Computed values

| crystal | space group | functional | density ρ [g/cm^3] | signed distance to the hull of all other phases (positive above) [meV per atom] |
|---|---|---|---|---|
| CuCrO2 | P63/mmc | r²SCAN+U | 5.60 | -59 |